Within TPSS, SnNi₂Li (space group Fm3̄m, cubic) is found to have a calculated bandgap energy of 0.0 eV.
Within PBEsol, ordered Hf₀.₂₅Zr₀.₇₅O₂ (space group P4̄2m, tetragonal) (-3% biaxial strain in the (110) plane) is found to have a calculated bandgap energy of 4.0 eV.